Ta2Si3C5 [I-4m2, no. 119] / DFT (LDA) / density of states N(E) averaged over approximately E_F ± 0.4 eV 0.405 states/eV per atom
cubic Laves phase ZrNi2, substitutional Ag on the Ni site, 1 in 16 / RPBE / density of states N(E) averaged over approximately E_F ± 0.4 eV 1.032 states/eV per atom